Crystal; Case; Method; Remark; Result
amorphous In-Ga-O with In:Ga = 1:5; "Ga atom (bonded to 4 O; 3.71 Å from the defect) at interstitial H (charge +1; as a hydroxyl; nearest metals Ga at 2.4 Å, Ga at 2.5 Å, In at 2.7 Å, Ga at 2.8 Å and Ga at 3.0 Å)"; r2SCAN; "such values missed their lab check; a learned potential made the glass"; "C_Q (e²qQ/h) of ⁷¹Ga -13.0 MHz; η (EFG) 0.63"
gas-phase reaction ZrMe(OMe)3 → Zr(OMe)3 + Me; -; a collision-limit estimate on CCSD(T)//PBE0-D3(BJ); not checked against measurements; "log₁₀ of the upper-bound high-pressure-limit rate coefficient in s⁻¹ at 200 °C -13.9; log₁₀ of the upper-bound high-pressure-limit rate coefficient in s⁻¹ at 300 °C -8.2; log₁₀ of the upper-bound high-pressure-limit rate coefficient in s⁻¹ at 400 °C -4.2"
monoanion [HfF₂(OH)₃(H₂O)]⁻ in water solution; singlet with an octahedral ligand arrangement; B3LYP-D4/C-PCM with no outer waters; -; "shortest Hf–F bond length 2.031 Å; longest Hf–F bond length 2.039 Å; d_min(Hf–OH) 2.029 Å; greatest hafnium–oxygen distance to coordinated OH⁻ 2.066 Å; Hf–O distance to the aqua ligand 2.399 Å"
gaseous Sb(CF3)2⁺; singlet, rearranged, cation of: bis(trifluoromethyl)antimony; ωB97X-D3(BJ); -; Hirshfeld partial charge on antimony 0.74 e
NH₂O⁻ attack on a Si(OSiH₃)₂(OH)-OSiH₃ cluster representing SiO₂ with Si–O bond rupture in aqueous medium; 3 additional explicit water molecules, 1 M etchant, associative mechanism; r2SCAN-D4/SMD//B3LYP-D4; this method missed its lab check; "Gibbs free energy of the reactant complex relative to the separated reactants at 25 °C -27.5 kJ/mol; Gibbs free energy of the first transition state (Si-O bond formation and 2 H transfers) relative to the separated reactants at 25 °C 27.1 kJ/mol; G(first intermediate, adduct) − G(separated reactants) at 25 °C -7.4 kJ/mol; Gibbs energy at 25 °C of the second transition state, where the silicon–oxygen bond forms, referenced to infinitely separated reactants 37.3 kJ/mol; ΔG(IM2) relative to isolated reactants (adduct, T = 25 °C) 23.6 kJ/mol; ΔG(TS3, Si–O cleavage + H transfer) vs. separated reactants at 25 °C 24.3 kJ/mol"
amorphous multicomponent oxide with In, Ga and Zn cations in a mole ratio of 4:2:3; "O atom (neighbours Ga at 1.82 Å (which has 4 O), Ga at 1.85 Å (4 O), In at 2.07 Å (5 O); 2.33 Å from the defect) at an O vacancy (charge +2; the missing O was bonded to 2 In, 1 Ga and 1 Zn; nearest metals Ga at 2.0 Å, In at 2.1 Å, In at 2.5 Å, Zn at 2.6 Å and Zn at 3.2 Å)"; LAK with a full core hole on r2SCAN geometries; "such values missed their lab check; a learned potential made the glass"; "shift in the O K-edge absorption threshold with respect to the same atom without the defect 0.09 eV; O K-edge XAS centroid shift vs. the same atom in the defect-free structure 0.37 eV"
Si(100)-(2×1) surface made up of H–Si–Si–OH dimers with all OH groups on one side of the row; band of the antisymmetric Hf-Cl stretch of Cl bonded to Hf (one mode per cell) at the reacting site after the step O-H* + HfCl4 → O-HfCl3* + HCl, cell area 1.2 nm²; PBEsol; "not checked against measurements; the product may have lower forms; less sure, as it couples to atoms that were held; rough, from few k-points"; IR band intensity per simulation cell (sum over both field directions parallel to the surface) 15 km/mol
EtCOOH adsorbed on Si0.5Ge0.5(100)-(2×1), with one H on each dimer atom; coverage 0.82 × 10¹⁴ cm⁻², molecular state; r2SCAN+rVV10; "one random arrangement of the alloy; at best metastable, as a reacted form is lower in r2SCAN+rVV10"; "Bader net charge on the adsorbed molecule or its fragments -0.04 e; vacuum level shift ΔE_vac due to adsorption -0.36 eV"